Simulation summary

[r2SCAN] sodium chromium uranium sulfide Na2Cr2US6 [C2/m]: effective electron mass in the b direction = 0.82 m₀, me*[100] = 0.88 m₀, electron effective mass perpendicular to the ab plane = 5.6 m₀
[r2SCAN] uranium cobalt germanide UCo6Ge6 [P6/mmm]: E_f = -0.1 eV atom⁻¹
[r2SCAN] intermetallic TiRuAl [Cmcm] (remark: metallic, and in good metals electrons carry most of the heat): Pugh's ratio B/G = 1.83, longitudinal speed of sound = 6.78 km s⁻¹, speed of sound (transverse waves) = 3.81 km s⁻¹, mean sound velocity vm = 4.24 km s⁻¹, Debye temperature θD = 516 K, κph,min = 1.3 W/(m K)
[r2SCAN+U+rVV10 shifted to the HSE06 gap] lead manganese iodide PbMnI4 [C2/m]: n(589 nm) nearly ⊥ bc = 2.40, refractive index at 589 nm for light polarized along b = 2.49, refractive index n for 589 nm light polarised at 9° to the c axis = 2.59
[r2SCAN] intermetallic Zr8Fe2Ni [C2/m]: ⟨V_Bader⟩(Zr) = 18.4 Å^3, ⟨V_Bader⟩(Fe) = 22.1 Å^3, ⟨V_Bader⟩(Ni) = 23.6 Å^3
[r2SCAN] Rh2InAl [P4/mmm]: number of electrons in occupied 3p states per Al atom = 2.0, DOS-weighted average of E − EF over occupied Al 3p states = -4.28 eV
[r2SCAN] intermetallic Co2Pt7 [Fmmm]: mean atomic volume = 15 Å³/atom
[r2SCAN] intermetallic Ti3Cu4In [P4/mmm]: magnetic moment = 0.3 μB per atom
[r2SCAN] lanthanum magnesium silicide LaMgSi [I4/mmm]: colour parameter L* = 74, CIELAB red-green coordinate a* = -1, CIE 1976 b* coordinate = -1, CIELAB chroma C* = 1
[r2SCAN] thallium calcium oxide Tl2Ca2O5 [Cmc2_1]: mean atomic volume = 14 Å³/atom
[r2SCAN] intermetallic CrZn12 [I4/mmm]: intraband plasma frequency = 5.53 eV, rms electron group velocity at EF = 8.98 ×10⁵ m/s, ρ0λ product = 15.4 ×10⁻¹⁶ Ω m², minimum plasma energy ħω_p = 5.02 eV, largest intraband plasma frequency = 6.44 eV, resistivity–mean free path product along the best axis = 12.1 ×10⁻¹⁶ Ω m²
[r2SCAN+U] NiCo3(PO4)4 [Pm]: single-crystal elastic constant C44 = 58.8 GPa, single-crystal elastic constant C55 = 56.9 GPa, single-crystal elastic constant C66 = 46.6 GPa, single-crystal elastic constant C15 = 1.2 GPa, single-crystal elastic constant C25 = -3.6 GPa, single-crystal elastic constant C35 = -3.6 GPa
[r2SCAN] intermetallic Mg2Cu4Ga3 [Cmce]: mean atomic volume = 15 Å³/atom
[r2SCAN] intermetallic Sc3HfCu2 [P4/mmm]: E_f = -0.1 eV atom⁻¹
[r2SCAN] manganese zinc boride MnZnB [Cmcm]: magnetic moment = 0.0 μB per atom
[r2SCAN] Ta5RuRh4 [P4/mmm]: electronic density of states N(EF) with SO coupling = 0.81 per eV per atom, cohesion energy calculated with SO coupling = 6.92 eV atom⁻¹